Computed values

ZrAu4 (Pnma), r2SCAN structure, axes b < a < c by r2SCAN meta-GGA → mean Fermi velocity 5.50 ×10⁵ m/s
Hf3Ni7 (P-1), r2SCAN structure, axes a < b < c by LAK → mean Fermi velocity 2.22 ×10⁵ m/s
PbPt2O4 (P-1), r2SCAN structure, axes a < b < c by r2SCAN + SOC → mean Fermi velocity 3.41 ×10⁵ m/s
cubic LaOs₄As₁₂ (Im-3, cubic), after r2SCAN structural relaxation by HSE06 hybrid DFT → mean Fermi velocity 3.25 ×10⁵ m/s
1T-TiSe₂ (P-3m1, trigonal), after r2SCAN structural relaxation by r2SCAN + SOC (remark: without dispersion, so weakly bound layers or chains may lie too far apart; it has a gap, or nearly one, in some functional, so may be no metal; the lattice has imaginary phonons at 295 K in one or more functionals) → mean Fermi velocity 3.82 ×10⁵ m/s
LaGaBi2 (P6/mmm), r2SCAN structure by DFT (PBEsol) (remark: without dispersion, so weakly bound layers or chains may lie too far apart) → mean Fermi velocity 6.73 ×10⁵ m/s
ScCuSi (P-62m), r2SCAN structure by HSE06 hybrid DFT → mean Fermi velocity 5.24 ×10⁵ m/s
Ni3AuSi6 (R-3m), r2SCAN structure by r2SCAN meta-GGA → mean Fermi velocity 10.1 ×10⁵ m/s
A15 Nb₃Pt, after r2SCAN structural relaxation by DFT (PBEsol) (remark: the lattice has imaginary phonons at 295 K in one or more functionals) → mean Fermi velocity 2.12 ×10⁵ m/s
tetragonal Hf₂Pt₃ (I4/mmm, tetragonal), after r2SCAN structural relaxation by LAK (remark: the lattice has imaginary phonons at 295 K in one or more functionals) → mean Fermi velocity 6.68 ×10⁵ m/s
hexagonal Ti₃Rh₂In₃ (P-62m, hexagonal), after r2SCAN structural relaxation by HSE06 hybrid DFT → mean Fermi velocity 4.29 ×10⁵ m/s
orthorhombic SrAg (Pnma, orthorhombic), r²SCAN geometry, b < c < a setting by DFT (PBEsol) → mean Fermi velocity 5.24 ×10⁵ m/s
monoclinic BaPt₂Ga₂ (P2₁/c, monoclinic), r²SCAN geometry, b < c < a setting by r2SCAN meta-GGA → mean Fermi velocity 4.17 ×10⁵ m/s
L10 PdCd, after r2SCAN structural relaxation by r2SCAN + SOC → mean Fermi velocity 12.3 ×10⁵ m/s
tetragonal Y₂CoGa₈ (P4/mmm, tetragonal), after r2SCAN structural relaxation by LAK → mean Fermi velocity 7.71 ×10⁵ m/s
cubic CsAuCl₃, after r2SCAN structural relaxation by LAK (remark: without dispersion, so weakly bound layers or chains may lie too far apart) → mean Fermi velocity 8.63 ×10⁵ m/s
hexagonal Ni₂Ta₉S₆ (P-62m, hexagonal), after r2SCAN structural relaxation by r2SCAN meta-GGA → mean Fermi velocity 2.11 ×10⁵ m/s
orthorhombic Re₃B (Cmcm, orthorhombic), r2SCAN-relaxed structure, a < c < b by r2SCAN meta-GGA → mean Fermi velocity 5.13 ×10⁵ m/s
orthorhombic CsHg₂ (Imma, orthorhombic), structure optimized with r2SCAN, axes chosen so that c > b > a by DFT (PBEsol) → mean Fermi velocity 4.68 ×10⁵ m/s
CsAgCl3 (I4/mmm), r2SCAN structure by DFT (PBEsol) (remark: without dispersion, so weakly bound layers or chains may lie too far apart) → mean Fermi velocity 4.95 ×10⁵ m/s
orthorhombic Pd₂Al (Pnma, orthorhombic), structure optimized with r2SCAN, axes chosen so that c > a > b by LAK → mean Fermi velocity 6.81 ×10⁵ m/s
orthorhombic ZrCuGe (Pnma, orthorhombic), structure optimized with r2SCAN, axes chosen so that c > a > b by HSE06 hybrid DFT → mean Fermi velocity 4.85 ×10⁵ m/s
trigonal Pt₂In₃ (P-3m1, trigonal), after r2SCAN structural relaxation by HSE06 hybrid DFT → mean Fermi velocity 12.3 ×10⁵ m/s
orthorhombic TiRhSi (Pnma, orthorhombic), structure optimized with r2SCAN, axes chosen so that c > a > b by r2SCAN + SOC → mean Fermi velocity 2.18 ×10⁵ m/s